Relaxed structures from a DFT study of these cases:
- HfCl4 adsorbed on a full inhibitor layer of ethanol (bound by EtOH + OH* → C2H5O* + H2O; 3.4 per nm²) on amorphous MoO3 with 4.1 OH per nm² (a model of molybdenum's native oxide)
- the reaction O-H* + HfCl4 → O-HfCl3* + HCl at a full inhibitor layer of ethanol (bound by EtOH + OH* → C2H5O* + H2O; 3.4 per nm²) on amorphous MoO3 with 4.1 OH per nm² (a model of molybdenum's native oxide)
- the reaction [C2H5O]* + HfCl4 → Cl* + [C2H5O]HfCl3 at a full inhibitor layer of ethanol (bound by EtOH + OH* → C2H5O* + H2O; 3.4 per nm²) on amorphous MoO3 with 4.1 OH per nm² (a model of molybdenum's native oxide)
- HfCl4 adsorbed on a full inhibitor layer of ethanol (bound by EtOH + OH* → C2H5O* + H2O; 3.4 per nm²), less one molecule per cell, on amorphous MoO3 with 4.1 OH per nm² (a model of molybdenum's native oxide)
- the reaction O-H* + HfCl4 → O-HfCl3* + HCl at a full inhibitor layer of ethanol (bound by EtOH + OH* → C2H5O* + H2O; 3.4 per nm²), less one molecule per cell, on amorphous MoO3 with 4.1 OH per nm² (a model of molybdenum's native oxide)
- the reaction [C2H5O]* + HfCl4 → Cl* + [C2H5O]HfCl3 at a full inhibitor layer of ethanol (bound by EtOH + OH* → C2H5O* + H2O; 3.4 per nm²), less one molecule per cell, on amorphous MoO3 with 4.1 OH per nm² (a model of molybdenum's native oxide)

They can include metastable forms and reference structures, such as a clean host or a free molecule. Learned potentials proposed many of the starting structures, and made any amorphous part.

A slab (C8H22Mo24O75), relaxed in r2SCAN+rVV10 with the first 43 atoms held:
129
Lattice="13 0 0 -6.5 11.2583 0 0 0 27.5" pbc="T T F"
O -2.151 4.494 6
O -0.95 9.185 7.229
O 8.567 1.091 7.396
Mo -2.117 4.834 7.626
O -1.539 6.527 7.747
O 6.435 5.624 7.984
O 9.152 5.327 8.115
O -0.499 4.087 8.322
O 10.257 3.019 8.43
O 5.813 8.746 8.506
O 2.169 2.164 8.592
O 3.189 4.625 8.637
Mo -1.074 8.255 8.609
O 0.763 7.199 8.722
Mo 8.963 1.84 8.828
O 2.924 8.847 8.979
O 7.749 3.328 9.081
Mo 7.602 5.463 9.164
O -2.623 8.65 9.317
O 4.824 2.537 9.488
Mo 2.947 3.269 9.6
O 0.022 9.267 9.84
O 9.829 0.616 9.915
O -0.38 1.605 9.937
O 7.693 7.056 9.885
Mo 1.635 8.255 9.87
Mo -0.291 3.282 9.985
O -5.095 9.765 10.029
O 7.378 1.193 10.089
Mo 6.277 8.704 10.109
O -2.503 11.09 10.23
Mo 6.331 2.698 10.397
O 1.331 3.843 10.587
O 6.424 4.612 10.554
O -1.199 6.78 10.633
O 5.244 7.024 10.683
O 5.21 9.742 10.907
Mo -3.538 9.984 10.949
O 9.081 5.018 10.977
O -1.529 3.874 11.064
O 2.178 7.141 11.236
O 3.85 4.557 11.278
O 2.118 9.838 11.312
O 3.017 2.066 11.465
Mo 9.021 0.253 11.622
O 9.062 2.454 11.683
Mo 4.902 5.765 11.882
O -2.729 8.577 11.972
O 5.961 2.457 12.055
Mo 9.67 4.03 12.283
Mo -1.504 7.236 12.258
O -4.089 10.909 12.343
O 7.1 8.218 12.358
O 10.306 0.201 12.685
O 0.179 7.752 12.725
O 7.524 0.53 12.82
O -2.126 5.75 12.947
Mo 2.716 1.709 13.143
O 0.836 2.032 13.098
O 6.127 5.111 13.08
O 3.921 6.671 13.076
Mo 1.958 7.124 13.217
O 11.073 3.049 13.476
O 4.551 0.752 13.584
O 8.599 4.375 13.62
O 3.308 3.089 13.899
O 1.49 5.676 13.935
Mo 6.272 1.202 13.952
Mo 7.109 8.345 14.088
Mo -0.581 2.223 14.314
O -1.75 8.047 14.381
O 2.225 8.309 14.423
O 6.558 2.875 14.623
O -4.517 9.238 14.612
O 5.658 9.18 14.66
O 7.288 6.664 14.842
H -2.212 10.753 14.828
Mo 6.763 4.82 14.876
O 12.039 0.642 14.966
O 2.193 0.758 14.975
H 2.824 9.604 15.15
O 6.562 0.232 15.29
O 3.329 10.374 15.536
O -0.028 3.202 15.573
O 5.312 5.005 15.672
O -2.398 10.382 15.717
H -0.935 5.836 15.766
O 10.013 2.408 16.141
Mo -2.017 8.397 16.055
H -2.242 4.77 16.228
O 7.919 4.471 16.325
Mo 4.971 10.26 16.321
Mo -4.287 10.899 16.363
C -1.664 5.636 16.557
O -2.617 6.732 16.649
O -6.002 10.436 16.61
O -0.51 8.523 16.788
H 4.996 2.425 17.085
Mo 8.766 2.995 17.134
O 4.863 8.817 17.17
O -3.634 9.076 17.188
O 7.547 1.66 17.399
H -0.142 1.606 17.54
O 11.319 0.257 17.641
O 2.553 0.606 17.702
H -0.293 4.577 17.783
H 6.108 0.333 17.905
C -0.985 5.415 17.883
H 8.512 7.355 17.919
C 5.345 2.351 18.116
C 6.44 1.318 18.242
H -0.409 6.297 18.17
C 12.11 1.269 18.261
C -4.318 8.38 18.254
H 5.693 3.336 18.438
H 7.714 8.868 18.386
H 11.438 2.106 18.467
O 9.424 3.478 18.622
H 4.493 2.064 18.732
H -1.714 5.184 18.659
H 6.812 1.24 19.268
H -6.094 11.163 19.307
H -2.53 7.924 19.361
C -0.261 0.739 19.528
C -3.489 8.424 19.513
H -3.305 9.455 19.82
H 0.33 1.531 19.992
H 11.975 0.411 20.234
H -4.015 7.91 20.32

A slab (C8H22Mo24O75), relaxed in r2SCAN+rVV10 with the first 43 atoms held:
129
Lattice="13 0 0 -6.5 11.2583 0 0 0 27.5" pbc="T T F"
O -2.151 4.494 6
O -0.95 9.185 7.229
O 8.567 1.091 7.396
Mo -2.117 4.834 7.626
O -1.539 6.527 7.747
O 6.435 5.624 7.984
O 9.152 5.327 8.115
O -0.499 4.087 8.322
O 10.257 3.019 8.43
O 5.813 8.746 8.506
O 2.169 2.164 8.592
O 3.189 4.625 8.637
Mo -1.074 8.255 8.609
O 0.763 7.199 8.722
Mo 8.963 1.84 8.828
O 2.924 8.847 8.979
O 7.749 3.328 9.081
Mo 7.602 5.463 9.164
O -2.623 8.65 9.317
O 4.824 2.537 9.488
Mo 2.947 3.269 9.6
O 0.022 9.267 9.84
O 9.829 0.616 9.915
O -0.38 1.605 9.937
O 7.693 7.056 9.885
Mo 1.635 8.255 9.87
Mo -0.291 3.282 9.985
O -5.095 9.765 10.029
O 7.378 1.193 10.089
Mo 6.277 8.704 10.109
O -2.503 11.09 10.23
Mo 6.331 2.698 10.397
O 1.331 3.843 10.587
O 6.424 4.612 10.554
O -1.199 6.78 10.633
O 5.244 7.024 10.683
O 5.21 9.742 10.907
Mo -3.538 9.984 10.949
O 9.081 5.018 10.977
O -1.529 3.874 11.064
O 2.178 7.141 11.236
O 3.85 4.557 11.278
O 2.118 9.838 11.312
O 3.046 2.064 11.459
Mo 9.027 0.252 11.627
O 9.075 2.446 11.673
Mo 4.898 5.77 11.885
O -2.721 8.578 11.985
O 5.973 2.455 12.058
Mo 9.677 4.026 12.27
Mo -1.522 7.213 12.262
O 7.109 8.24 12.317
O -4.073 10.914 12.342
O 10.325 0.193 12.672
O 0.142 7.736 12.775
O 7.552 0.533 12.862
O -2.124 5.705 12.92
Mo 2.757 1.709 13.14
O 0.869 2.017 13.063
O 6.126 5.155 13.091
O 3.912 6.68 13.074
Mo 1.946 7.099 13.217
O 11.056 3.034 13.492
O 4.585 0.756 13.609
O 8.587 4.375 13.59
O 3.333 3.1 13.889
O 1.498 5.626 13.894
Mo 6.299 1.227 13.985
Mo 7.104 8.371 14.048
Mo -0.545 2.245 14.272
O -1.927 7.881 14.457
O 2.207 8.252 14.454
O 6.566 2.919 14.606
O 5.644 9.193 14.628
O -4.549 9.3 14.563
O 7.33 6.704 14.81
Mo 6.846 4.835 14.862
H -2.172 10.726 14.87
O 11.991 0.722 14.998
O 2.216 0.772 14.962
H 2.836 9.575 15.124
O 6.593 0.329 15.373
O -0.008 3.248 15.518
O 3.335 10.36 15.484
O -2.405 10.34 15.738
O 5.447 4.999 15.764
Mo -2.016 8.333 16.123
O 8.099 4.534 16.233
Mo 4.967 10.249 16.3
Mo -4.284 10.893 16.336
O -6.015 10.457 16.561
O -0.475 8.658 16.702
H 4.853 2.635 17.019
O -2.329 6.725 16.994
O 4.847 8.818 17.164
O -3.71 9.018 17.153
H -0.642 4.679 17.34
H 7.424 8.156 17.397
H -0.172 1.573 17.531
H 0.264 6.192 17.488
O 11.271 0.249 17.61
H 11.203 2.285 17.574
O 2.555 0.587 17.684
H 5.204 1.105 17.849
C 5.289 2.19 17.92
O 6.704 2.465 17.904
C 11.838 1.5 17.991
Mo 7.831 3.911 17.999
C -0.466 5.545 17.976
C -4.644 8.253 17.96
H 8.778 7.258 18.083
C -1.754 6.287 18.243
O 9.316 3.438 18.673
H -2.493 5.64 18.721
H -0.044 5.209 18.926
O 7.191 5.172 18.932
H -1.589 7.161 18.881
H 3.58 2.479 19.15
C 4.64 2.733 19.168
H 4.74 3.818 19.222
H -5.34 9.9 19.172
C -4.883 8.917 19.292
C 11.909 1.594 19.495
H -0.681 2.567 19.77
H -3.95 9.03 19.846
H -0.443 0.816 19.902
H 10.916 1.506 19.933
H 7.439 8.292 19.875
H 5.09 2.291 20.058

A slab (C8H22Mo24O75), relaxed in r2SCAN+rVV10 with the first 43 atoms held:
129
Lattice="13 0 0 -6.5 11.2583 0 0 0 27.5" pbc="T T F"
O -2.151 4.494 6
O -0.95 9.185 7.229
O 8.567 1.091 7.396
Mo -2.117 4.834 7.626
O -1.539 6.527 7.747
O 6.435 5.624 7.984
O 9.152 5.327 8.115
O -0.499 4.087 8.322
O 10.257 3.019 8.43
O 5.813 8.746 8.506
O 2.169 2.164 8.592
O 3.189 4.625 8.637
Mo -1.074 8.255 8.609
O 0.763 7.199 8.722
Mo 8.963 1.84 8.828
O 2.924 8.847 8.979
O 7.749 3.328 9.081
Mo 7.602 5.463 9.164
O -2.623 8.65 9.317
O 4.824 2.537 9.488
Mo 2.947 3.269 9.6
O 0.022 9.267 9.84
O 9.829 0.616 9.915
O -0.38 1.605 9.937
O 7.693 7.056 9.885
Mo 1.635 8.255 9.87
Mo -0.291 3.282 9.985
O -5.095 9.765 10.029
O 7.378 1.193 10.089
Mo 6.277 8.704 10.109
O -2.503 11.09 10.23
Mo 6.331 2.698 10.397
O 1.331 3.843 10.587
O 6.424 4.612 10.554
O -1.199 6.78 10.633
O 5.244 7.024 10.683
O 5.21 9.742 10.907
Mo -3.538 9.984 10.949
O 9.081 5.018 10.977
O -1.529 3.874 11.064
O 2.178 7.141 11.236
O 3.85 4.557 11.278
O 2.118 9.838 11.312
O 3.017 2.068 11.464
Mo 9.019 0.253 11.624
O 9.071 2.455 11.703
Mo 4.89 5.772 11.883
O -2.707 8.584 11.971
O 5.996 2.467 12.062
Mo 9.666 4.044 12.291
Mo -1.51 7.227 12.264
O 7.238 8.244 12.283
O -4.089 10.908 12.34
O 10.324 0.199 12.661
O 0.173 7.736 12.737
O 7.551 0.522 12.897
O -2.137 5.723 12.926
O 6.135 5.142 13.05
Mo 2.728 1.696 13.142
O 0.834 1.978 13.084
O 3.896 6.656 13.087
Mo 1.922 7.017 13.211
O 4.591 0.813 13.501
O 11.054 3.058 13.527
O 8.586 4.384 13.631
O 1.433 5.508 13.771
O 3.282 3.09 13.906
Mo 6.258 1.223 13.961
Mo 7.214 8.358 14.016
Mo -0.566 2.224 14.294
O -1.801 7.957 14.397
O 2.154 8.074 14.541
O 5.757 9.214 14.519
O 6.556 2.904 14.612
O -4.401 9.204 14.616
O 7.286 6.686 14.771
Mo 6.772 4.826 14.858
O 2.278 0.715 14.952
O 11.93 0.7 14.999
H 2.878 9.354 15.055
O 3.396 10.168 15.335
O 6.426 0.308 15.392
O -0.017 3.192 15.565
O 5.3 5.014 15.63
H 9.564 1.437 15.768
H -1.189 5.642 15.753
H -1.519 10.835 15.791
O -2.324 10.295 15.967
H -2.6 4.654 16.128
Mo -2.137 8.276 16.07
Mo 4.986 10.168 16.231
O 7.871 4.627 16.36
Mo -4.273 10.872 16.36
C -1.971 5.468 16.498
O -6.018 10.468 16.514
O -2.851 6.623 16.574
C 9.45 1.761 16.803
H 4.605 2.471 16.842
H 9.28 2.837 16.798
O -0.645 8.26 16.839
O 4.969 8.719 17.068
H 8.578 1.26 17.227
H 11.554 2.056 17.248
O -3.781 8.998 17.209
H 7.393 8.014 17.342
O 11.045 0.101 17.553
C 10.696 1.484 17.614
O 2.489 0.621 17.679
H -0.688 4.341 17.772
C 4.752 2.59 17.921
C -1.381 5.18 17.856
H 3.982 4.608 17.975
C -4.74 8.226 17.974
O 6.147 2.896 18.113
Mo 7.255 4.36 18.154
H -0.816 6.042 18.215
H 8.746 7.282 18.212
H 2.806 3.332 18.319
H 4.594 1.625 18.401
C 3.838 3.651 18.477
H -2.161 4.934 18.577
H 10.547 1.721 18.669
O 6.467 5.749 18.705
H -5.659 9.889 19.017
O 8.571 4.04 19.171
C -5.142 8.954 19.233
H 4 3.783 19.548
H 7.178 8.312 19.796
H -4.269 9.168 19.851

A slab (C8Cl3H21HfMo24O75), relaxed in r2SCAN+rVV10 with the first 43 atoms held:
132
Lattice="13 0 0 -6.5 11.2583 0 0 0 27.5" pbc="T T F"
O -2.151 4.494 6
O -0.95 9.185 7.229
O 8.567 1.091 7.396
Mo -2.117 4.834 7.626
O -1.539 6.527 7.747
O 6.435 5.624 7.984
O 9.152 5.327 8.115
O -0.499 4.087 8.322
O 10.257 3.019 8.43
O 5.813 8.746 8.506
O 2.169 2.164 8.592
O 3.189 4.625 8.637
Mo -1.074 8.255 8.609
O 0.763 7.199 8.722
Mo 8.963 1.84 8.828
O 2.924 8.847 8.979
O 7.749 3.328 9.081
Mo 7.602 5.463 9.164
O -2.623 8.65 9.317
O 4.824 2.537 9.488
Mo 2.947 3.269 9.6
O 0.022 9.267 9.84
O 9.829 0.616 9.915
O -0.38 1.605 9.937
O 7.693 7.056 9.885
Mo 1.635 8.255 9.87
Mo -0.291 3.282 9.985
O -5.095 9.765 10.029
O 7.378 1.193 10.089
Mo 6.277 8.704 10.109
O -2.503 11.09 10.23
Mo 6.331 2.698 10.397
O 1.331 3.843 10.587
O 6.424 4.612 10.554
O -1.199 6.78 10.633
O 5.244 7.024 10.683
O 5.21 9.742 10.907
Mo -3.538 9.984 10.949
O 9.081 5.018 10.977
O -1.529 3.874 11.064
O 2.178 7.141 11.236
O 3.85 4.557 11.278
O 2.118 9.838 11.312
O 3.026 2.064 11.451
Mo 9.002 0.255 11.62
O 9.052 2.463 11.707
Mo 4.902 5.762 11.878
O -2.717 8.583 11.967
O 5.989 2.465 12.059
Mo 9.661 4.039 12.293
Mo -1.501 7.248 12.251
O 7.263 8.237 12.336
O -4.091 10.899 12.345
O 10.299 0.22 12.667
O 7.508 0.497 12.846
O 0.185 7.715 12.751
O 0.829 2.052 13.002
O -2.158 5.789 12.96
Mo 2.73 1.717 13.137
O 6.129 5.098 13.051
O 3.916 6.654 13.085
Mo 1.945 7.011 13.213
O 11.058 3.097 13.51
O 4.556 0.811 13.56
O 8.588 4.391 13.635
O 1.458 5.505 13.778
O 3.283 3.118 13.884
Mo 6.254 1.159 13.986
Mo 7.248 8.334 14.07
Mo -0.536 2.268 14.252
O -1.706 8.244 14.358
O 2.163 8.074 14.544
O 6.582 2.855 14.641
O 5.842 9.279 14.558
O -4.286 9.035 14.736
O 7.168 6.673 14.774
O 2.108 0.794 14.895
Mo 6.721 4.751 14.855
O 11.962 0.748 14.961
H 2.927 9.383 15.01
O 3.42 10.203 15.295
O 6.539 0.23 15.357
O 0.017 3.246 15.515
H -1.342 6.102 15.528
O 5.245 4.934 15.618
H 9.76 1.707 15.692
H -2.811 5.13 15.665
O -2.496 10.508 15.849
Mo -2.303 8.693 15.903
C -2.185 5.86 16.182
Mo 4.997 10.239 16.23
O 7.837 4.677 16.359
O -3.022 7.028 16.397
Mo -4.321 11.078 16.405
O -6.043 10.567 16.574
C 9.636 2.036 16.724
H 9.598 3.125 16.731
H 4.58 2.486 16.999
O -0.784 8.614 16.958
H 8.689 1.642 17.096
O 4.965 8.799 17.081
H 11.728 2.079 17.296
H -1.049 4.484 17.336
O -3.786 9.283 17.351
O 10.999 0.186 17.517
C -1.688 5.351 17.514
H 7.46 8.181 17.478
O 2.413 0.928 17.646
C 10.793 1.596 17.596
H 3.967 4.738 17.906
H -1.083 6.104 18.024
C 4.721 2.721 18.06
C -4.696 8.468 18.113
O 6.115 3.045 18.221
Mo 7.224 4.505 18.166
H -2.508 5.072 18.174
Cl 2.216 7.493 18.183
H 2.777 3.514 18.364
H -4.155 7.562 18.386
C 3.81 3.837 18.5
Hf 0.367 8.834 18.479
H 4.561 1.81 18.636
H 10.604 1.824 18.647
O 6.447 5.929 18.642
Cl 0.93 11.057 18.756
H -5.727 10.101 19.096
O 8.542 4.23 19.194
C -5.166 9.201 19.348
H 3.965 4.077 19.553
H 7.179 8.537 19.914
H -4.318 9.477 19.977
Cl -0.849 8.144 20.319

A slab (C8H22Mo24O75), relaxed in r2SCAN+rVV10 with the first 43 atoms held:
129
Lattice="13 0 0 -6.5 11.2583 0 0 0 27.5" pbc="T T F"
O -2.151 4.494 6
O -0.95 9.185 7.229
O 8.567 1.091 7.396
Mo -2.117 4.834 7.626
O -1.539 6.527 7.747
O 6.435 5.624 7.984
O 9.152 5.327 8.115
O -0.499 4.087 8.322
O 10.257 3.019 8.43
O 5.813 8.746 8.506
O 2.169 2.164 8.592
O 3.189 4.625 8.637
Mo -1.074 8.255 8.609
O 0.763 7.199 8.722
Mo 8.963 1.84 8.828
O 2.924 8.847 8.979
O 7.749 3.328 9.081
Mo 7.602 5.463 9.164
O -2.623 8.65 9.317
O 4.824 2.537 9.488
Mo 2.947 3.269 9.6
O 0.022 9.267 9.84
O 9.829 0.616 9.915
O -0.38 1.605 9.937
O 7.693 7.056 9.885
Mo 1.635 8.255 9.87
Mo -0.291 3.282 9.985
O -5.095 9.765 10.029
O 7.378 1.193 10.089
Mo 6.277 8.704 10.109
O -2.503 11.09 10.23
Mo 6.331 2.698 10.397
O 1.331 3.843 10.587
O 6.424 4.612 10.554
O -1.199 6.78 10.633
O 5.244 7.024 10.683
O 5.21 9.742 10.907
Mo -3.538 9.984 10.949
O 9.081 5.018 10.977
O -1.529 3.874 11.064
O 2.178 7.141 11.236
O 3.85 4.557 11.278
O 2.118 9.838 11.312
O 3.039 2.062 11.465
Mo 9.021 0.252 11.624
O 9.067 2.455 11.696
Mo 4.896 5.77 11.884
O -2.728 8.578 11.967
O 5.967 2.446 12.055
Mo 9.669 4.037 12.284
Mo -1.507 7.237 12.259
O 7.125 8.229 12.335
O -4.079 10.908 12.348
O 10.32 0.199 12.669
O 0.174 7.751 12.729
O 7.539 0.52 12.854
O -2.127 5.746 12.943
Mo 2.741 1.694 13.141
O 0.855 2.02 13.056
O 6.119 5.132 13.08
O 3.911 6.675 13.08
Mo 1.946 7.092 13.217
O 11.059 3.068 13.512
O 4.573 0.738 13.609
O 8.587 4.396 13.609
O 3.323 3.074 13.905
O 1.471 5.621 13.88
Mo 6.288 1.205 13.981
Mo 7.106 8.358 14.065
Mo -0.547 2.253 14.275
O -1.779 8.038 14.386
O 2.195 8.238 14.464
O 6.555 2.898 14.6
O -4.507 9.219 14.613
O 5.661 9.232 14.605
O 7.243 6.689 14.828
Mo 6.786 4.813 14.872
H -2.213 10.747 14.881
O 2.18 0.747 14.957
O 11.977 0.73 14.989
H 2.81 9.568 15.096
O 6.586 0.304 15.365
O 3.309 10.363 15.44
O 0.002 3.241 15.53
O 5.357 4.962 15.723
H -1.199 5.655 15.679
O -2.42 10.374 15.763
Mo -2.114 8.357 16.057
O 7.995 4.524 16.277
H -2.543 4.688 16.292
Mo 4.931 10.248 16.272
Mo -4.324 10.907 16.365
C -1.891 5.536 16.517
O -2.779 6.693 16.574
O 6.952 10.463 16.578
O -0.628 8.413 16.834
O 4.809 8.803 17.108
O -3.71 9.085 17.21
H 4.746 2.651 17.263
H -0.368 1.71 17.401
O 11.221 0.235 17.589
O 2.492 0.643 17.688
H -0.481 4.506 17.721
H 8.187 7.399 17.658
H 5.21 1.012 17.765
C -1.153 5.36 17.821
O 6.679 2.393 17.94
C 5.276 2.07 18.024
Mo 7.738 3.889 18.048
H -0.546 6.237 18.047
C 11.872 1.389 18.118
H 11.107 2.167 18.19
C -4.512 8.325 18.153
H 7.592 8.913 18.357
H -1.847 5.169 18.639
O 9.237 3.477 18.727
O 7.027 5.106 18.984
H -2.825 7.484 19.192
H 0.237 0.301 19.378
H 3.691 2.076 19.443
C 4.745 2.352 19.407
C -3.728 8.054 19.411
C -0.527 1.074 19.467
H 4.837 3.411 19.651
H -0.055 1.975 19.864
H -3.448 8.985 19.905
H 8.657 7.465 20.094
H 11.706 0.746 20.168
H 5.286 1.767 20.151

A slab (C6ClH17Mo24O74), relaxed in r2SCAN+rVV10 with the first 43 atoms held:
122
Lattice="13 0 0 -6.5 11.2583 0 0 0 27.5" pbc="T T F"
O -2.151 4.494 6
O -0.95 9.185 7.229
O 8.567 1.091 7.396
Mo -2.117 4.834 7.626
O -1.539 6.527 7.747
O 6.435 5.624 7.984
O 9.152 5.327 8.115
O -0.499 4.087 8.322
O 10.257 3.019 8.43
O 5.813 8.746 8.506
O 2.169 2.164 8.592
O 3.189 4.625 8.637
Mo -1.074 8.255 8.609
O 0.763 7.199 8.722
Mo 8.963 1.84 8.828
O 2.924 8.847 8.979
O 7.749 3.328 9.081
Mo 7.602 5.463 9.164
O -2.623 8.65 9.317
O 4.824 2.537 9.488
Mo 2.947 3.269 9.6
O 0.022 9.267 9.84
O 9.829 0.616 9.915
O -0.38 1.605 9.937
O 7.693 7.056 9.885
Mo 1.635 8.255 9.87
Mo -0.291 3.282 9.985
O -5.095 9.765 10.029
O 7.378 1.193 10.089
Mo 6.277 8.704 10.109
O -2.503 11.09 10.23
Mo 6.331 2.698 10.397
O 1.331 3.843 10.587
O 6.424 4.612 10.554
O -1.199 6.78 10.633
O 5.244 7.024 10.683
O 5.21 9.742 10.907
Mo -3.538 9.984 10.949
O 9.081 5.018 10.977
O -1.529 3.874 11.064
O 2.178 7.141 11.236
O 3.85 4.557 11.278
O 2.118 9.838 11.312
O 3.039 2.06 11.459
Mo 9.023 0.252 11.625
O 9.068 2.455 11.694
Mo 4.892 5.773 11.882
O -2.728 8.575 11.97
O 5.971 2.456 12.058
Mo 9.669 4.037 12.287
Mo -1.507 7.234 12.26
O 7.114 8.227 12.34
O -4.078 10.909 12.346
O 10.318 0.196 12.675
O 0.174 7.759 12.725
O 7.54 0.528 12.851
O -2.122 5.739 12.94
Mo 2.747 1.701 13.139
O 0.862 2.027 13.062
O 6.133 5.141 13.068
O 3.912 6.673 13.081
Mo 1.945 7.109 13.218
O 11.057 3.052 13.509
O 4.583 0.739 13.593
O 8.595 4.387 13.623
O 3.337 3.087 13.886
O 1.472 5.647 13.903
Mo 6.29 1.216 13.976
Mo 7.124 8.348 14.072
Mo -0.547 2.241 14.277
O -1.776 8.013 14.384
O 2.208 8.269 14.448
O 6.546 2.915 14.61
O -4.499 9.232 14.596
O 5.676 9.196 14.645
O 7.305 6.673 14.823
H -2.202 10.732 14.835
Mo 6.764 4.823 14.859
O 11.997 0.71 14.984
O 2.21 0.759 14.954
H 2.841 9.571 15.142
O 6.594 0.314 15.357
O -0.013 3.229 15.539
O 3.347 10.35 15.508
O 5.319 5.039 15.655
H -1.216 5.602 15.662
O -2.395 10.363 15.722
Mo -2.063 8.359 16.058
O 7.917 4.52 16.35
Mo 4.984 10.241 16.313
H -2.521 4.686 16.413
Mo -4.277 10.911 16.36
C -1.843 5.532 16.556
O -2.706 6.702 16.621
O -6.005 10.461 16.583
O -0.556 8.438 16.791
O 4.873 8.808 17.171
O -3.659 9.088 17.195
H -0.236 1.669 17.452
O 11.293 0.252 17.616
O 2.54 0.636 17.682
H -0.364 4.523 17.694
C -1.01 5.395 17.806
H 8.392 7.385 17.85
H -0.367 6.265 17.944
Cl 8.346 1.638 18.042
Mo 7.869 3.84 18.083
C 12.006 1.352 18.173
C -4.377 8.38 18.237
H 11.28 2.164 18.284
H 7.688 8.917 18.402
O 6.345 4.093 18.741
H -1.645 5.269 18.682
O 8.979 4.674 19.043
H -2.604 7.779 19.297
H 0.339 0.16 19.365
C -0.384 0.965 19.498
C -3.541 8.305 19.489
H 0.142 1.825 19.915
H -3.317 9.303 19.869
H 11.848 0.645 20.203
H -4.084 7.749 20.256

A molecule (C2Cl3H5HfO), relaxed in r2SCAN+rVV10:
12
C2Cl3H5HfO
C -1.516 0.632 0.844
C -0.918 0.672 -0.544
O 0.319 -0.014 -0.572
H -0.854 1.119 1.561
H -1.679 -0.398 1.163
H -2.475 1.153 0.853
H -1.58 0.197 -1.273
H -0.738 1.7 -0.868
Hf 1.895 -0.979 -0.36
Cl 3.486 0.415 0.605
Cl 1.452 -2.781 1.039
Cl 2.608 -1.715 -2.447

A slab (C8Cl4H22HfMo24O75), relaxed in r2SCAN+rVV10 with the first 43 atoms held:
134
Lattice="13 0 0 -6.5 11.2583 0 0 0 27.5" pbc="T T F"
O -2.151 4.494 6
O -0.95 9.185 7.229
O 8.567 1.091 7.396
Mo -2.117 4.834 7.626
O -1.539 6.527 7.747
O 6.435 5.624 7.984
O 9.152 5.327 8.115
O -0.499 4.087 8.322
O 10.257 3.019 8.43
O 5.813 8.746 8.506
O 2.169 2.164 8.592
O 3.189 4.625 8.637
Mo -1.074 8.255 8.609
O 0.763 7.199 8.722
Mo 8.963 1.84 8.828
O 2.924 8.847 8.979
O 7.749 3.328 9.081
Mo 7.602 5.463 9.164
O -2.623 8.65 9.317
O 4.824 2.537 9.488
Mo 2.947 3.269 9.6
O 0.022 9.267 9.84
O 9.829 0.616 9.915
O -0.38 1.605 9.937
O 7.693 7.056 9.885
Mo 1.635 8.255 9.87
Mo -0.291 3.282 9.985
O -5.095 9.765 10.029
O 7.378 1.193 10.089
Mo 6.277 8.704 10.109
O -2.503 11.09 10.23
Mo 6.331 2.698 10.397
O 1.331 3.843 10.587
O 6.424 4.612 10.554
O -1.199 6.78 10.633
O 5.244 7.024 10.683
O 5.21 9.742 10.907
Mo -3.538 9.984 10.949
O 9.081 5.018 10.977
O -1.529 3.874 11.064
O 2.178 7.141 11.236
O 3.85 4.557 11.278
O 2.118 9.838 11.312
O 3.026 2.059 11.45
Mo 9.03 0.246 11.618
O 9.084 2.461 11.725
Mo 4.889 5.775 11.895
O -2.74 8.562 11.958
O 5.975 2.447 12.055
Mo 9.685 4.053 12.285
Mo -1.505 7.235 12.262
O -4.077 10.903 12.35
O 7.033 8.291 12.431
O 10.308 0.186 12.691
O 0.167 7.794 12.709
O 7.529 0.479 12.815
O -2.093 5.718 12.932
Mo 2.763 1.72 13.138
O 0.854 2.067 13.06
O 6.121 5.116 13.053
O 3.91 6.702 13.084
Mo 1.976 7.227 13.216
O 11.082 3.048 13.53
O 4.57 0.78 13.571
O 8.618 4.417 13.632
O 3.325 3.124 13.866
Mo 6.311 1.169 13.961
O 1.493 5.855 14.057
Mo 7.027 8.355 14.166
Mo -0.537 2.221 14.276
O 2.262 8.537 14.284
O -1.828 7.998 14.366
O 6.738 2.813 14.574
O -4.571 9.182 14.738
H -2.274 10.742 14.71
O 7.121 6.669 14.832
O 5.604 9.216 14.818
O 11.993 0.629 14.903
O 2.179 0.772 14.911
Mo 6.814 4.748 14.856
H 2.85 9.643 15.098
O 6.576 0.227 15.325
O -0.037 3.148 15.593
O 5.332 4.702 15.63
O -2.428 10.404 15.615
O 3.329 10.361 15.645
H -1.388 5.6 15.761
Mo -2.095 8.418 16.033
Mo 4.987 10.46 16.331
O 7.878 4.683 16.367
Mo -4.268 10.984 16.369
H -2.737 4.795 16.576
C -2.011 5.607 16.661
O -2.814 6.823 16.672
O -0.575 8.473 16.734
O -6.012 10.603 16.652
Cl 3.42 6.593 16.82
H 5.538 1.691 17.182
O -3.54 9.285 17.272
O 11.25 0.553 17.508
O 4.933 9.105 17.451
O 2.602 0.79 17.615
O 6.477 6.572 17.789
H -0.579 4.587 17.854
C -1.176 5.498 17.912
H -0.35 1.961 17.965
H 4.525 2.905 17.991
H -0.48 6.334 17.998
C 5.423 2.289 18.094
Mo 7.076 4.914 18.127
O 6.568 3.135 18.162
H -4.471 7.827 18.38
C 11.898 1.366 18.491
H 10.362 2.877 18.466
C -4.015 8.801 18.556
Hf 4.729 7.417 18.655
H -1.81 5.457 18.798
H -4.798 9.485 18.882
O 8.4 5.051 19.141
H 12.398 0.682 19.183
C 10.866 2.225 19.18
H -2.113 8.034 19.23
H 4.49 0.771 19.255
C 5.374 1.405 19.317
H 6.261 0.773 19.374
C -2.888 8.731 19.552
H 10.123 1.609 19.683
Cl 5.163 5.102 19.743
H -2.436 9.711 19.709
H -1.639 2.851 19.923
Cl 2.801 7.74 19.977
H 5.306 2.008 20.223
Cl 6.106 8.596 20.245
H -3.287 8.379 20.505
